Relaxed structures from a DFT study of Be on In's site at the In core of the Lomer edge dislocation in InP (F-43m)

They can include metastable forms and reference structures, such as a clean host or a free molecule. Learned potentials proposed many of the starting structures, and made any amorphous part.

The defect in the dipole's cell (BeIn279P280, net moment 1 μB), relaxed in r2SCAN:
560
Lattice="20.6708 -20.9767 -2.0937 20.6722 20.9767 2.0832 0 0 16.707" pbc="T T T"
P 11.022 -5.362 -0.255
In 9.532 -1.457 -0.079
In 12.513 -1.457 -0.078
In 20.706 -18.762 -0.005
P 22.867 -17.263 -0.006
P 18.732 -17.208 -0.005
In 21.261 -12.774 -0.005
In 25.397 -12.808 -0.006
In 17.202 -12.639 -0.002
In 13.129 -12.442 -0.003
P 23.348 -11.265 -0.006
P 27.555 -11.35 -0.007
P 19.282 -11.202 -0.004
P 11.022 -11.091 -0.003
P 15.228 -11.09 -0.004
In 9.028 -6.846 -0.045
In 13.015 -6.845 -0.046
In 17.175 -6.828 -0.007
In 21.192 -6.738 -0.007
In 25.352 -6.734 -0.007
In 29.581 -6.65 -0.007
In 33.806 -6.65 -0.008
P 6.947 -5.434 -0.013
P 15.097 -5.434 -0.015
P 19.114 -5.225 -0.007
P 23.23 -5.223 -0.006
P 27.412 -5.174 -0.007
P 35.975 -5.174 -0.009
P 31.694 -5.059 -0.007
In 1.58 -0.768 -0.001
In 5.74 -0.846 -0.001
In 16.305 -0.846 -0.004
In 20.464 -0.768 -0.006
In 24.679 -0.733 -0.006
In 38.708 -0.733 -0.01
In 28.965 -0.643 -0.007
In 34.423 -0.643 -0.009
P 8.944 -8.275 2.047
P 13.099 -8.274 2.045
In 11.022 -4.218 1.994
P 20.231 -20.206 2.085
In 23.125 -15.787 2.082
In 19.001 -15.739 2.084
P 21.113 -14.251 2.083
P 25.289 -14.324 2.078
P 17.116 -14.075 2.086
In 19.289 -9.753 2.082
In 23.36 -9.761 2.082
In 27.547 -9.798 2.082
In 11.022 -9.674 2.079
In 15.189 -9.661 2.067
P 17.265 -8.25 2.081
P 25.449 -8.256 2.081
P 21.31 -8.22 2.081
P 29.621 -8.206 2.081
In 7.059 -4.03 2.074
In 14.986 -4.031 2.072
In 18.891 -3.766 2.083
In 23.011 -3.738 2.083
In 27.26 -3.66 2.082
In 36.128 -3.66 2.08
In 31.694 -3.507 2.081
P 9.105 -2.613 2.118
P 12.939 -2.614 2.119
P 5.266 -2.278 2.087
P 16.777 -2.278 2.083
P 20.873 -2.22 2.084
P 25.042 -2.205 2.083
P 38.345 -2.205 2.079
P 29.363 -2.113 2.082
P 34.025 -2.113 2.08
In 8.531 1.976 2.082
In 13.513 1.976 2.08
In 4.221 2.178 2.091
In 17.824 2.178 2.086
In 22.01 2.214 2.083
In 26.102 2.254 2.083
In 37.286 2.254 2.079
In 29.918 2.763 2.081
In 33.47 2.763 2.081
P 11.022 3.204 2.086
P 6.482 3.585 2.075
P 15.562 3.585 2.073
P 19.848 3.713 2.083
P 23.984 3.769 2.083
P 27.809 4.074 2.082
P 35.579 4.074 2.08
P 31.694 4.477 2.082
In 8.945 8.009 2.087
In 13.1 8.009 2.086
In 17.319 8.169 2.085
In 21.456 8.202 2.083
In 25.514 8.337 2.084
In 29.587 8.535 2.081
P 11.023 9.606 2.086
P 15.161 9.627 2.085
P 19.368 9.711 2.084
P 23.434 9.775 2.083
P 27.488 9.886 2.081
In 25.542 14.149 2.08
In 17.365 14.242 2.084
In 21.524 14.238 2.082
P 19.486 15.753 2.083
P 23.602 15.752 2.081
In 20.701 -18.76 4.174
P 22.861 -17.261 4.172
P 18.727 -17.204 4.174
In 21.259 -12.773 4.171
In 25.399 -12.813 4.168
In 17.193 -12.629 4.168
In 13.129 -12.435 4.171
P 27.554 -11.352 4.169
P 23.35 -11.268 4.169
P 19.28 -11.2 4.171
P 11.022 -11.08 4.168
P 15.22 -11.071 4.16
In 8.958 -6.922 4.169
In 13.086 -6.921 4.168
In 17.184 -6.832 4.17
In 21.199 -6.742 4.171
In 25.356 -6.736 4.17
In 29.582 -6.651 4.169
In 33.805 -6.651 4.168
P 11.022 -5.53 4.156
P 6.939 -5.434 4.173
P 15.105 -5.434 4.17
P 19.123 -5.228 4.171
P 23.235 -5.225 4.17
P 27.414 -5.175 4.17
P 35.973 -5.175 4.168
P 31.694 -5.059 4.169
In 9.656 -1.223 4.195
In 12.388 -1.224 4.195
In 5.722 -0.853 4.181
In 16.322 -0.853 4.178
In 1.568 -0.766 4.178
In 20.477 -0.766 4.173
In 24.686 -0.733 4.172
In 38.702 -0.733 4.168
In 28.968 -0.643 4.17
In 34.42 -0.643 4.169
P 7.935 0.609 4.176
P 14.109 0.609 4.175
P 3.756 0.734 4.177
P 18.288 0.734 4.173
P 22.484 0.77 4.172
P 26.699 0.831 4.171
P 36.689 0.832 4.168
P 30.577 1.381 4.171
P 32.811 1.381 4.17
In 11.022 4.801 4.179
In 6.662 5.086 4.168
In 15.383 5.085 4.166
In 19.591 5.189 4.172
In 23.716 5.237 4.172
In 27.698 5.511 4.17
In 35.69 5.512 4.169
In 31.694 5.833 4.17
P 8.922 6.438 4.173
P 13.123 6.438 4.172
P 17.427 6.652 4.168
P 21.603 6.725 4.171
P 25.6 6.901 4.172
P 29.589 7.141 4.171
P 33.799 7.141 4.169
In 11.023 11.169 4.175
In 15.17 11.178 4.173
In 19.356 11.215 4.172
In 23.428 11.224 4.169
In 27.527 11.316 4.153
P 17.267 12.72 4.172
P 25.451 12.727 4.167
P 13.095 12.77 4.174
P 21.406 12.757 4.17
In 19.706 17.239 4.172
In 23.825 17.21 4.171
P 21.843 18.757 4.172
P 27.496 9.905 6.246
P 20.231 -20.208 6.261
In 23.121 -15.785 6.26
In 18.994 -15.731 6.261
P 25.284 -14.32 6.261
P 21.11 -14.248 6.26
P 17.11 -14.063 6.261
In 19.293 -9.753 6.26
In 23.364 -9.764 6.258
In 27.548 -9.799 6.258
In 11.022 -9.685 6.264
In 15.21 -9.685 6.264
P 8.927 -8.311 6.269
P 13.117 -8.31 6.268
P 17.27 -8.251 6.26
P 25.451 -8.257 6.258
P 21.315 -8.222 6.259
P 29.622 -8.207 6.257
In 11.022 -4.137 6.27
In 7.06 -4.024 6.265
In 14.984 -4.024 6.263
In 18.899 -3.767 6.261
In 23.016 -3.739 6.26
In 27.262 -3.661 6.258
In 36.125 -3.661 6.256
In 31.694 -3.507 6.257
P 9.07 -2.587 6.265
P 12.974 -2.588 6.266
P 5.255 -2.284 6.267
P 16.79 -2.283 6.263
P 20.882 -2.221 6.26
P 25.046 -2.206 6.259
P 38.341 -2.206 6.256
P 29.364 -2.113 6.258
P 34.023 -2.114 6.257
In 8.506 1.999 6.27
In 13.538 2 6.268
In 4.211 2.178 6.267
In 17.833 2.178 6.263
In 22.015 2.217 6.262
In 26.105 2.255 6.26
In 37.283 2.256 6.257
In 29.918 2.765 6.259
In 33.47 2.765 6.259
P 11.022 3.201 6.264
P 6.462 3.603 6.264
P 15.583 3.603 6.262
P 19.855 3.716 6.261
P 23.988 3.772 6.262
P 27.811 4.077 6.26
P 35.577 4.077 6.259
P 31.694 4.479 6.26
In 8.944 8.005 6.264
In 13.101 8.005 6.263
In 17.317 8.163 6.259
In 21.458 8.203 6.259
In 25.523 8.348 6.254
In 29.587 8.541 6.255
P 11.023 9.603 6.262
P 15.162 9.625 6.261
P 19.367 9.708 6.259
P 23.436 9.777 6.258
In 25.532 14.145 6.256
In 17.361 14.241 6.261
In 21.517 14.234 6.259
P 23.593 15.748 6.259
P 19.481 15.751 6.26
In 20.702 -18.761 8.348
P 22.862 -17.262 8.348
P 18.728 -17.205 8.347
In 21.258 -12.772 8.349
In 25.396 -12.808 8.348
P 23.347 -11.265 8.349
P 27.554 -11.35 8.347
In 21.201 -6.743 8.348
In 25.357 -6.737 8.347
In 29.583 -6.651 8.346
In 33.805 -6.651 8.345
P 19.126 -5.23 8.349
P 23.237 -5.226 8.348
P 27.415 -5.175 8.346
P 35.972 -5.175 8.345
P 31.694 -5.06 8.345
In 20.477 -0.768 8.349
In 24.686 -0.734 8.348
In 38.701 -0.734 8.344
In 28.968 -0.644 8.347
In 34.42 -0.644 8.345
P 18.289 0.732 8.349
P 22.485 0.768 8.348
P 26.7 0.83 8.348
P 36.688 0.831 8.344
P 30.577 1.38 8.346
P 32.811 1.38 8.346
In 19.595 5.191 8.35
In 23.723 5.245 8.348
In 27.701 5.517 8.347
In 35.688 5.518 8.346
In 31.694 5.838 8.346
P 21.606 6.728 8.349
P 25.606 6.914 8.347
P 29.59 7.15 8.347
P 33.798 7.15 8.346
In 15.169 11.177 8.349
In 19.353 11.212 8.348
In 23.423 11.224 8.347
In 27.506 11.291 8.35
P 17.265 12.719 8.349
P 25.447 12.725 8.346
P 21.401 12.755 8.348
In 19.701 17.237 8.349
In 23.817 17.209 8.349
P 21.835 18.755 8.349
In 17.194 -12.63 8.355
In 13.129 -12.436 8.354
P 19.279 -11.198 8.35
P 11.022 -11.081 8.358
P 15.221 -11.073 8.364
In 8.965 -6.907 8.363
In 13.079 -6.907 8.361
In 17.186 -6.833 8.351
P 11.022 -5.506 8.396
P 6.934 -5.436 8.354
P 15.11 -5.436 8.352
In 9.655 -1.245 8.36
In 12.39 -1.246 8.361
In 5.726 -0.852 8.355
In 16.318 -0.852 8.352
In 1.568 -0.768 8.354
P 7.941 0.603 8.355
P 14.102 0.604 8.352
P 3.755 0.732 8.354
In 11.022 4.796 8.355
In 6.657 5.092 8.357
In 15.388 5.092 8.355
P 8.921 6.438 8.353
P 13.123 6.437 8.352
P 17.432 6.657 8.351
In 11.023 11.168 8.35
P 13.095 12.769 8.35
P 20.233 -20.208 10.437
In 23.124 -15.786 10.436
In 19 -15.739 10.436
P 21.112 -14.25 10.437
P 25.286 -14.32 10.437
P 17.116 -14.076 10.438
In 19.288 -9.752 10.44
In 23.36 -9.76 10.437
In 27.547 -9.797 10.435
In 11.022 -9.673 10.447
P 25.449 -8.256 10.436
P 17.266 -8.249 10.442
P 21.31 -8.219 10.439
P 29.621 -8.206 10.435
In 7.067 -4.024 10.447
In 14.977 -4.025 10.445
In 18.896 -3.767 10.437
In 23.015 -3.739 10.436
In 27.262 -3.661 10.435
In 36.126 -3.661 10.433
In 31.694 -3.507 10.434
P 9.076 -2.59 10.445
P 12.969 -2.59 10.445
P 5.257 -2.285 10.44
P 16.787 -2.285 10.437
P 20.88 -2.222 10.437
P 25.046 -2.206 10.436
P 38.341 -2.206 10.432
P 29.364 -2.114 10.435
P 34.024 -2.114 10.434
In 13.532 1.98 10.449
In 4.213 2.177 10.442
In 17.832 2.177 10.437
In 22.014 2.216 10.436
In 26.105 2.255 10.435
In 37.283 2.256 10.432
In 29.918 2.765 10.434
In 33.47 2.765 10.433
P 11.022 3.196 10.443
P 6.469 3.593 10.446
P 15.575 3.593 10.444
P 19.854 3.715 10.437
P 23.988 3.771 10.435
P 27.811 4.077 10.434
P 35.577 4.077 10.432
P 31.694 4.479 10.433
In 8.944 8.008 10.439
In 13.101 8.008 10.438
In 17.32 8.168 10.439
In 21.459 8.205 10.438
In 25.522 8.347 10.441
In 29.587 8.541 10.439
P 11.023 9.605 10.439
P 15.163 9.627 10.439
P 19.369 9.711 10.439
P 23.437 9.779 10.437
In 25.53 14.144 10.437
In 17.36 14.24 10.438
In 21.515 14.234 10.437
P 23.59 15.746 10.437
P 19.479 15.75 10.438
In 15.19 -9.66 10.456
P 8.944 -8.275 10.476
P 13.1 -8.275 10.475
In 11.022 -4.154 10.55
In 8.513 1.98 10.451
P 27.495 9.903 10.45
In 20.706 -18.762 12.524
P 22.866 -17.262 12.525
P 18.731 -17.207 12.525
In 21.261 -12.773 12.525
In 25.398 -12.807 12.524
In 17.202 -12.639 12.526
In 13.129 -12.441 12.528
P 23.348 -11.265 12.525
P 27.554 -11.349 12.524
P 19.282 -11.201 12.527
P 11.022 -11.091 12.528
P 15.228 -11.089 12.528
In 17.175 -6.828 12.532
In 21.192 -6.738 12.528
In 25.353 -6.734 12.525
In 29.581 -6.65 12.523
In 33.806 -6.65 12.522
P 6.946 -5.434 12.537
P 15.099 -5.434 12.535
P 19.115 -5.225 12.529
P 23.231 -5.224 12.526
P 27.412 -5.174 12.524
P 35.975 -5.174 12.522
P 31.694 -5.059 12.523
In 9.659 -1.266 12.549
In 12.387 -1.266 12.549
In 5.726 -0.85 12.524
In 16.318 -0.85 12.52
In 1.57 -0.767 12.529
In 20.474 -0.767 12.524
In 24.684 -0.733 12.524
In 38.703 -0.733 12.52
In 28.967 -0.643 12.523
In 34.421 -0.643 12.522
P 7.947 0.582 12.543
P 14.098 0.582 12.541
P 3.756 0.733 12.53
P 18.288 0.733 12.525
P 22.483 0.768 12.525
P 26.698 0.83 12.524
P 36.69 0.831 12.521
P 30.577 1.38 12.522
P 32.811 1.38 12.522
In 11.022 4.804 12.521
In 6.659 5.093 12.53
In 15.386 5.093 12.527
In 19.592 5.191 12.525
In 23.716 5.237 12.524
In 27.698 5.511 12.523
In 35.69 5.512 12.522
In 31.694 5.833 12.522
P 8.921 6.441 12.528
P 13.124 6.441 12.527
P 17.43 6.657 12.528
P 21.604 6.726 12.525
P 25.6 6.901 12.524
P 29.589 7.141 12.523
P 33.799 7.141 12.522
In 11.023 11.17 12.527
In 15.17 11.179 12.527
In 19.357 11.216 12.527
In 23.428 11.225 12.527
In 27.526 11.317 12.541
P 17.267 12.721 12.527
P 25.451 12.728 12.528
P 13.095 12.771 12.528
P 21.406 12.758 12.528
In 19.702 17.238 12.526
In 23.821 17.21 12.525
P 21.836 18.755 12.525
In 9.025 -6.845 12.566
In 13.019 -6.844 12.564
P 11.022 -5.37 12.766
P 9.342 -2.841 14.546
P 12.703 -2.841 14.546
P 20.242 -20.21 14.613
In 23.125 -15.786 14.613
In 19.001 -15.739 14.614
P 21.113 -14.251 14.614
P 25.286 -14.319 14.613
P 17.117 -14.075 14.615
In 19.292 -9.753 14.615
In 23.362 -9.76 14.613
In 27.547 -9.797 14.612
In 11.022 -9.681 14.616
In 15.206 -9.682 14.616
P 8.926 -8.313 14.615
P 13.118 -8.313 14.613
P 17.269 -8.254 14.616
P 25.45 -8.256 14.613
P 21.312 -8.22 14.614
P 29.621 -8.205 14.612
Be 11.022 -4.167 14.601
In 7.15 -4.003 14.616
In 14.895 -4.003 14.614
In 18.85 -3.762 14.614
In 22.995 -3.736 14.613
In 27.254 -3.66 14.612
In 36.134 -3.66 14.61
In 31.694 -3.507 14.611
P 5.322 -2.284 14.619
P 16.722 -2.283 14.615
P 20.847 -2.226 14.613
P 25.032 -2.207 14.613
P 38.355 -2.207 14.609
P 29.36 -2.114 14.612
P 34.028 -2.114 14.61
In 8.521 1.997 14.606
In 13.524 1.997 14.604
In 4.219 2.179 14.614
In 17.826 2.179 14.609
In 22.01 2.215 14.612
In 26.103 2.254 14.612
In 37.286 2.254 14.609
In 29.918 2.763 14.611
In 33.47 2.763 14.611
P 11.022 3.21 14.611
P 6.473 3.597 14.621
P 15.571 3.597 14.619
P 19.85 3.714 14.614
P 23.985 3.769 14.613
P 27.809 4.074 14.612
P 35.578 4.074 14.61
P 31.694 4.476 14.611
In 8.945 8.01 14.616
In 13.1 8.01 14.615
In 17.319 8.169 14.615
In 21.456 8.203 14.614
In 25.514 8.338 14.612
In 29.587 8.535 14.612
P 11.023 9.607 14.616
P 15.162 9.628 14.616
P 19.368 9.711 14.615
P 23.434 9.776 14.614
P 27.488 9.887 14.613
In 25.542 14.149 14.618
In 17.364 14.242 14.616
In 21.524 14.239 14.616
P 19.486 15.753 14.616
P 23.601 15.751 14.617
P 8.017 0.561 16.687
P 14.027 0.561 16.685
P 3.772 0.737 16.706
P 18.272 0.737 16.701
P 22.474 0.767 16.701
P 26.695 0.829 16.701
P 36.693 0.83 16.697
P 30.577 1.379 16.7
P 32.811 1.379 16.699
In 11.022 4.804 16.703
In 6.66 5.097 16.706
In 15.385 5.097 16.703
In 19.591 5.19 16.702
In 23.716 5.238 16.702
In 27.697 5.511 16.7
In 35.691 5.511 16.699
In 31.694 5.832 16.699
P 8.922 6.442 16.705
P 13.122 6.442 16.704
P 17.43 6.658 16.703
P 21.603 6.725 16.702
P 25.599 6.901 16.701
P 29.589 7.139 16.7
P 33.799 7.14 16.699
In 11.023 11.17 16.705
In 15.169 11.179 16.704
In 19.355 11.216 16.703
In 23.424 11.223 16.702
In 27.51 11.294 16.701
P 17.266 12.721 16.704
P 25.447 12.723 16.702
P 13.095 12.771 16.704
P 21.404 12.757 16.703
In 19.722 17.241 16.703
In 23.867 17.215 16.702
P 21.869 18.751 16.702
